First-principles data

## hexafluorobutadiene adsorbed on dried amorphous SiO2, with strained, exposed Si and 1.4 free OH per nm², molecular adsorption, coverage 0.69 nm⁻²
r2SCAN+rVV10 results
remark: this method missed its lab check; one small patch, and a learned potential made the glass; the surface is metastable, as it has a lower form; at best metastable, as a reacted form is lower in r2SCAN+rVV10
adsorption energy E_ads (negative = exothermic): -0.70 eV

## amorphous InGaZnO4, In atom (with a share of the trapped electrons; neighbours O at 2.10, 2.30 and 2.34 Å; nearest metal In at 2.82 Å; 2.56 Å from the defect) at interstitial H (charge -1; as a hydroxyl; nearest metals In at 2.5 Å, In at 2.5 Å, In at 2.6 Å, Zn at 2.9 Å and Ga at 3.1 Å)
HSE06 on r2SCAN geometries results
remark: such values missed their lab check, which had only other elements; a learned potential made the glass; metals trap two of the electrons, and in HSE06 such forms are almost never as stable as charge +1; includes a lasting rearrangement of the glass
nuclear quadrupole interaction constant C_Q(¹¹⁵In): -424 MHz
quadrupolar asymmetry parameter ηQ: 0.15

## clean Ru(0001) surface, reaction HfCp2Cl2 → Hf(C5H5)2Cl* + Cl* (HfCp2Cl2 = dichlorobis(cyclopentadienyl)hafnium) at a full inhibitor layer of butanethiol (bound by BuSH → C4H9S* + ½ H2; 5.7 per nm²), less one molecule per cell,, 1.57 nm² of surface per supercell
r2SCAN+rVV10 results
remark: not checked against measurements; its electronic state is in doubt
transition-state level, with the zero of energy at the separated reactants: 1.72 eV
activation barrier from the adsorbed state: 2.33 eV
TS energy on the inhibited surface relative to that on the uninhibited surface, each at its best site: 3.97 eV

## m-hafnium dioxide, Zr(i), ground-state configuration along the migration path
DFT (PBEsol) results
remark: a rival form or path lies close; not checked against measurements
relaxation volume ΔV_rel of the +4 charge state, Fermi energy at the valence band edge: 18.0 Å³
V_rel (q = +4, EF = CBM): 24.0 Å³

## iridium (space group Fm-3m), Si(Ir)
r2SCAN meta-GGA results
defect relaxation volume (216-site supercell): -1.8 Å³
shortest defect–Ir distance: 2.70 angstrom
net atomic charge of the Si defect atom from Bader analysis: 1.01 e

## CHCC* → CH* + C2* on Al-terminated Al3Ta(110)
RPBE//rev-vdW-DF2 results
remark: not checked against measurements
ΔE_rxn (species adsorbed separately): 1.46 eV